{"compound": "gas-phase DEA pathway of SiCl3(O2CH) with SiCl3⁻ as the ionic fragment and O2CH as the neutral fragment", "method": "CCSD(T)//ωB97X-D3(BJ)", "remark": "not checked against measurements", "thermochemical reaction threshold ΔE(0 K) [eV]": 2.29}
{"compound": "rock-salt MgO", "system": "point defect Li_Mg, -1 charge state, 1 × 10²⁰ defects per cm³, at 300 K within the relaxation time approximation, excluding scattering by free carriers", "method": "PBEsol (partly with r²SCAN force constants) + T-matrix and Boltzmann transport", "remark": "the same calculation in r2SCAN missed its lab check on dopants that give free carriers; the defect's scattering is probably a little low", "frequency at which the cumulative κL reaches 50% of its total [THz]": 6.1, "phonon mean free path Λ corresponding to a normalized cumulative thermal conductivity of 50% [nm]": 37}
{"compound": "amorphous InZnO_x (In/Zn = 1/3)", "system": "Zn atom (bonded to 4 O; to 5 O without the defect; 1.98 Å from the defect) at an O vacancy (charge +2; the missing O was bonded to 1 In and 3 Zn; nearest metals Zn at 2.0 Å, Zn at 2.3 Å, In at 2.6 Å, Zn at 2.7 Å and Zn at 3.3 Å)", "method": "r²SCAN", "remark": "such values missed their lab check; a learned potential made the glass", "⁶⁷Zn quadrupole coupling constant (C_Q) [MHz]": 21.9, "quadrupolar asymmetry": 0.82}
{"compound": "borosilicate glass with four B for every 15 Si, containing one interstitial Cu atom", "system": "midgap Fermi level", "method": "r²SCAN", "remark": "not checked against measurements; the glass is a bond-switching model", "charge state with the lowest formation energy [e]": 1}
{"compound": "β-Si3N4(0001) with surface densities of 6.0 nm⁻² for NH2 and 6.0 nm⁻² for NH", "system": "band of the Si-N stretch of NH2 bonded to Hf and Si (mixed with the motion of the slab's own bonds; 4 modes per cell) at the reacting site before the step N-HfCl3* + NH3 → N-HfCl2(NH2)* + HCl (earlier: HfCl4 binds at N-H and loses Cl as HCl), simulation cell of 1.5 nm²", "method": "GGA-PBEsol", "remark": "not checked against measurements; rough, from few k-points", "IR band intensity per simulation cell (sum over both field directions parallel to the surface) [km/mol]": 900}
{"compound": "monoclinic HfO2", "system": "N_i–H_i center, charge +1, spin 1/2, about C1 symmetry, nucleus: O with 1 N at 1.35 Å and 3 Hf at 2.17 to 2.33 Å, 1.35 Å from the atom with the most spin", "method": "DD-PBE0 on HSE06 geometries", "remark": "this charge is never the stable one", "a_iso(¹⁷O) [MHz]": -19.1, "¹⁷O anisotropic HFCC A_aniso (A∥ = A_iso + 2A_aniso) [MHz]": -33.0, "CQ(¹⁷O) [MHz]": -11.0, "net unpaired spin inside the atomic Voronoi polyhedron [electrons]": 0.172}
{"compound": "hydroxylated wurtzite ZnO(0001), with 5.6 bridging OH per nm²", "system": "inhibitor layer of aniline (bound by aniline + OH* → C6H6N* + H2O), 1.44 nm² cell", "method": "r²SCAN+rVV10", "remark": "this method missed its lab check on layers' densities and losses", "differential reaction energy per molecule between coverages of 0 and 0.7 nm⁻² [eV]": -0.08, "differential reaction energy per molecule between coverages of 0.7 and 1.4 nm⁻² [eV]": -0.10, "differential reaction energy per molecule between coverages of 1.4 and 2.1 nm⁻² [eV]": -0.20, "differential reaction energy per molecule between coverages of 2.1 and 2.8 nm⁻² [eV]": -0.30, "differential reaction energy per molecule between coverages of 2.8 and 3.5 nm⁻² [eV]": 0.37, "differential reaction energy per molecule between coverages of 3.5 and 4.2 nm⁻² [eV]": 0.35}
{"compound": "aqueous reaction HF + H4O7Si4 (SMILES O[Si]12O[SiH]3O[SiH](O[SiH](O3)O1)O2) → H5FO7Si4 (SMILES O[SiH]1O[SiH]2O[SiH](O1)O[Si](O)(F)O2)", "system": "undissociated species, c = 1 mol/L, pure H2O as implicit solvent only", "method": "DLPNO-CCSD(T)/CBS//B3LYP-D4 plus ωB97M-V/SMD solvation", "remark": "checked against only a few measurements; the continuum hydrates HF too weakly", "reaction free energy at 25 °C [kJ mol⁻¹]": -81.4}
{"compound": "B1-phase GaN with Ca occupying 12.5% and Zr occupying 12.5% of cation sites", "system": "relaxed lattice parameters and positions (zero stress), one Ga36Ca6Zr6N48 SQS, no configurational averaging", "method": "HSE06 on r²SCAN+rVV10 geometries", "remark": "the same calculation in r2SCAN+rVV10 missed its lab check", "energy referenced to the wurtzite polymorph [meV per formula unit]": 515.9}
{"compound": "zinc-blende InSb", "system": "point defect B_In, best-case growth conditions for incorporation, μ_B = 0 eV and μ_In = -0.41 eV with the elemental standard states as zero", "method": "r²SCAN+rVV10 with HSE06 band edges", "remark": "an unsure finite-size correction; not checked against measurements", "energy of formation for net charge 0 with the electron chemical potential at the VBM [eV]": 1.90, "energy of formation for net charge -1 with the electron chemical potential at the VBM [eV]": 2.99, "formation energy (EF = Eg/2) [eV]": 1.90}
{"compound": "B1-phase AlN with Zn occupying 8.33% and Ti occupying 8.33% of cation sites", "system": "relaxed lattice parameters and positions (zero stress), one Al40Zn4Ti4N48 SQS, no configurational averaging", "method": "r²SCAN+rVV10", "remark": "not checked against measurements", "lattice constant a [Å]": 4.080}
{"compound": "a-InGaZnO4 model prepared by cooling at 3 K/ps", "system": "Zn atom (bonded to 4 O and 1 H; to 4 O without the defect; 2.00 Å from the defect) at an O vacancy holding one H (charge +1; as H on metal; the missing O was bonded to 1 Ga and 2 Zn; nearest metals Ga at 1.5 Å, Zn at 2.0 Å, Zn at 2.6 Å, Ga at 2.9 Å and Ga at 2.9 Å)", "method": "LAK on r²SCAN geometries", "remark": "such values missed their lab check; a learned potential made the glass; includes a lasting rearrangement of the glass", "⁶⁷Zn quadrupole coupling constant (C_Q) [MHz]": -17.4}